HISS run on interstitial H near the SiO2/4H-SiC interfaces on both polar faces (model 3), 1.7 Å into the 4H-SiC from interface 1, the Si face, (0001), of 4H-SiC against SiO2, bonded to 1 C at charge +1, bonded to 3 Si at charge -1 (remark: one site in one model; the same calculation in HSE06 missed its lab check) finished: effective Hubbard correlation energy U of the defect at charge 0 = -1.02 eV